First-principles data

compound  space group  system  method  remark  result  measured
M-phase (P21/c) HfO₂ (100) film with 6 layers of metal ions and vacuum on both sides  -  at +1.5% biaxial strain, bare  HSE06 on r2SCAN+rVV10 geometries  not checked against measurements  surface energy γ (mean of both faces, relative to the equally strained crystal) 1.8 J/m^2; E − E_bulk(monoclinic P21/c, unstrained) 533.5 meV per cation; energy of the bulk counterpart under the same strain above the strain-free bulk P21/c phase 18.2 meV per cation; absolute value of the vacuum-level discontinuity across the film 0.00 eV  -
(010)-oriented freestanding β-Ga₂O₃ (C2/m) film 10 cation layers thick  -  indexed on a 12.2 × 3.0 × 5.8 Å cell, with 10 H2O taken up on each face per 69 Å² cell  r2SCAN on r2SCAN+rVV10 geometries  the same calculation in r2SCAN+rVV10 missed its lab check  surface energy γ (mean of both faces, relative to the crystal and free H2O at 0 K) -1.0 J/m^2; E_ads per H₂O on the clean slab (negative if exothermic) -1.081 eV  -
(110)-oriented AlRh surface  Pm3̄m  -  RPBE//rev-vdW-DF2  not checked against measurements  surface energy γ 1.6 J/m^2  -
(211)-oriented Mo₃Si surface  Pm3̄n  outer planes as cut: Mo2/Mo2Si2/Mo2/Mo2 at depths of 0.0/0.5/1.0/2.0 Å  RPBE//rev-vdW-DF2  not checked against measurements  surface energy γ 2.4 J/m^2  -
M-phase (P21/c) ZrO₂ (011) film with 8 layers of metal ions and vacuum on both sides  -  with 1 × (3 O replaced by 2 N) on each face per 38 Å² cell  r2SCAN on r2SCAN+rVV10 geometries  not checked against measurements  surface energy γ (mean of both faces, relative to the crystal and free NH3 and H2O at 0 K) 3.7 J/m^2; energy above the monoclinic bulk (space group P21/c), with NH₃ and H₂O referenced to the free molecules at 0 K 1091.0 meV per cation; E_sub per 2 N replacing 3 O (bare film reference, NH₃ source, H₂O by-product, negative if favorable) 4.966 eV; absolute value of the vacuum-level discontinuity across the film 0.00 eV  -
substrate-free brookite-type TiO₂ film ((100) orientation, 6 cation layers)  -  indexed on a 9.2 × 5.4 × 5.1 Å cell, at +2% biaxial strain, bare  HSE06 on r2SCAN+rVV10 geometries  not checked against measurements  surface energy γ (mean of both faces, relative to the equally strained crystal) 0.8 J/m^2; absolute value of the vacuum-level discontinuity across the film 0.00 eV  -
free-standing α-Al₂O₃(112̄0) thin film (corundum, R3̄c, 10 cation layers)  -  indexed on a 4.8 × 4.8 × 13.0 Å cell, bare  LDA on r2SCAN+rVV10 geometries  not checked against measurements  surface energy γ (mean of both faces) 2.4 J/m^2; energy relative to the bulk α (corundum, R-3c) phase 266.3 meV per cation; absolute value of the vacuum-level discontinuity across the film 0.00 eV  -
a free-standing (100) film of 6 cation layers cut from polar orthorhombic (Pca21) Hf0.5Zr0.5O2  -  polar axis c, Hf and Zr in alternate planes, with 1 × (O replaced by NH) on each face per 26 Å² cell  r2SCAN on r2SCAN+rVV10 geometries  not checked against measurements  surface energy γ (mean of both faces, relative to the crystal and free NH3 and H2O at 0 K) 2.3 J/m^2; energy above the monoclinic bulk (space group P21/c), with NH₃ and H₂O referenced to the free molecules at 0 K 661.6 meV per cation; E(parent bulk) − E(monoclinic P21/c bulk) 54.6 meV per cation; reaction energy relative to the bare film per O replaced by NH, with NH₃ consumed and H₂O released (negative if favorable) 1.092 eV  -
MoSi₂  -  (2 2 1̄) facet, C11b structure, unreconstructed, vicinal to (110), third lowest-energy edge termination in PBEsol at midway chemical potentials, whose least coordinated atom is Mo with 5 neighbours, with 1 fewer Si atom per period than the crystal and its terraces would have  LDA on rescaled PBEsol geometries  not checked against measurements  surface energy γ (chemical potentials midway between the pure elements' limits) 2.8 J/m^2  -
free-standing wurtzite (P6_3mc) AlN(112̄0) slab with 10 cation layers  -  with 1 H2O taken up on each face per 27 Å² cell  r2SCAN+rVV10  this method missed its lab check  surface energy γ (mean of both faces, relative to the crystal and free H2O at 0 K) 0.9 J/m^2; E_ads per H₂O on the clean slab (negative if exothermic) -3.057 eV  -
(011)-oriented Rh₂Si surface  Pnma  outer planes as cut: Rh2/Rh2/Rh2/Rh2 at depths of 0.0/0.9/1.3/2.2 Å, axes: 5.5 × 3.9 × 7.4 Å  rev-vdW-DF2  not checked against measurements  surface energy γ (at mid-range chemical potentials) 3.3 J/m^2; surface energy γ (Si-poor limit) 3.0 J/m^2; surface energy γ (Si-rich limit) 3.6 J/m^2  -
Cu  Fm-3m  (11 -1 1) surface, unreconstructed, vicinal to (100)  RPBE on rescaled PBEsol geometries  not checked against measurements  surface energy γ 1.3 J/m^2  -
(001)-oriented TaAl₃ surface  I4/mmm  outer planes as cut: AlTa/Al2/AlTa/Al2 at depths of 0.0/2.1/4.3/6.4 Å, axes: 3.8 × 3.8 × 8.6 Å  optB88-vdW//rev-vdW-DF2  not checked against measurements  surface energy γ (at mid-range chemical potentials) 2.4 J/m^2  -
(001)-oriented AlCu surface  C2/m  outer planes as cut: Al/Cu/Cu/Al2Cu at depths of 0.0/1.2/1.3/2.6 Å, axes: 12.1 × 4.1 × 6.9 Å  rev-vdW-DF2  not checked against measurements  surface energy γ (at mid-range chemical potentials) 1.9 J/m^2; surface energy γ (Al-poor limit) 1.8 J/m^2; surface energy γ (Al-rich limit) 1.9 J/m^2  -
(223)-oriented Al surface  Fm3̄m  unreconstructed, vicinal to (111)  LDA on rescaled PBEsol geometries  not checked against measurements  surface energy γ 1.1 J/m^2  Al (Fm-3m): mean surface energy = 0.98 J/m² (crystal-vapor)
AlRu  Pm3̄m  (5 1̄ 1) facet, unreconstructed, vicinal to Al-ended (100), second lowest-energy edge termination in PBEsol at midway chemical potentials, whose least coordinated atom is Al with 4 neighbours, with 1 more Al atom per period than the crystal and its terraces would have  RPBE on rescaled PBEsol geometries  not checked against measurements  surface energy γ (chemical potentials midway between the pure elements' limits) 1.7 J/m^2  -
ZrSi2  Cmcm  (021) surface, outer planes as cut: Zr/Si/Si/Si at depths of 0.0/0.7/1.0/2.0 Å, axes: 3.7 × 14.8 × 3.7 Å  rev-vdW-DF2  not checked against measurements  surface energy γ 2.4 J/m^2  -
(010)-oriented Ni₂Si surface  Pnma  axes: 5.0 × 3.7 × 7.0 Å  RPBE//rev-vdW-DF2  not checked against measurements  surface energy γ 1.7 J/m^2  -
free-standing (0001) film of 6 cation layers cut from layered hexagonal (P63/mmc) ZnO  -  indexed on a 3.4 × 3.4 × 4.4 Å cell, bare  HSE06 on r2SCAN+rVV10 geometries  not checked against measurements  surface energy γ (mean of both faces) 0.4 J/m^2; energy referenced to the bulk hexagonal wurtzite (P63mc) crystal 211.4 meV per cation; energy of the crystal that it was cut from relative to the bulk wurtzite (P63mc) phase 132.1 meV per cation; absolute value of the vacuum-level discontinuity across the film 0.02 eV  -
CoSi  P213  (310) surface, outer planes as cut: Co/Si/Co/Co at depths of 0.0/0.3/0.4/0.5 Å  rev-vdW-DF2  not checked against measurements  surface energy γ (at mid-range chemical potentials) 2.7 J/m^2; surface energy γ (Si-poor limit) 2.6 J/m^2; surface energy γ (Si-rich limit) 2.8 J/m^2  -